Simulation summary

With r2SCAN meta-GGA, we obtain for Pt2Pd4In(110) (space group C2/m) (thickness t = 10.7 Å) a work function of 4.8 eV.
With r2SCAN meta-GGA, we obtain for the (100) surface of ZrTaSi (space group P4/nmm) (5.7 Å film) a work function of 4.0 eV.
With DFT-LDA, we obtain for the (010) facet of titanium monosilicide (TiSi) (space group Cmmm) (thickness t = 8.3 Å) a work function of 3.9 eV.
With HSE12s, we obtain for ZrTiSi(001) (space group I4/mmm) (thickness t = 14.7 Å) a work function of 3.3 eV.
Calculations on Au2Al(100) (space group Pnma) (thickness t = 10.2 Å) with r2SCAN meta-GGA yield a work function of 4.7 eV.
With DFT (PBEsol), we obtain for AgCu5(010) (space group Amm2) (thickness t = 3.9 Å) a work function of 4.5 eV.
Calculations on CaAuZn3(100) (space group I4mm) (thickness t = 6.1 Å) with HSE03 (remark: doubtful) yield a work function of 3.5 eV.
With TM, we obtain for L12-ordered AgCu3(111) (thickness t = 6.4 Å) a work function of 4.8 eV.
With r2SCAN meta-GGA, we obtain for MnPtCu2(100) (space group I4/mmm) (thickness t = 5.5 Å) a work function of 4.5 eV.
With EV93, we obtain for the (110) surface of FeAsSe (space group P21/c) (11.8 Å film) (remark: doubtful) a work function of 4.3 eV.
With EV93, we obtain for the (100) surface of La3InSn3 (space group C2/m) (11.4 Å film) a work function of 2.7 eV.
Calculations on a (10-10) film of CsMo3Te3 (about 9 Å thick, with Rb for the outermost Cs) with rVV10 (remark: doubtful) yield a work function of 3.2 eV.
Calculations on CaNi2In2(010) (space group C2/m) (thickness t = 6.0 Å) with r2SCAN meta-GGA yield a work function of 3.7 eV.
With r2SCAN+SOC, we obtain for a sheet of NbWS2Se2 (space group C2/m) (2 layers) a work function of 5.7 eV.
With r2SCAN+rVV10, we obtain for the (010) facet of sodium nickel oxide (NaNiO2) (space group Pmmn) (thickness t = 11.3 Å) a work function of 4.1 eV.
Calculations on Ru5Rh(010) (space group Cm) (thickness t = 4.0 Å) with r2SCAN meta-GGA yield a work function of 4.4 eV.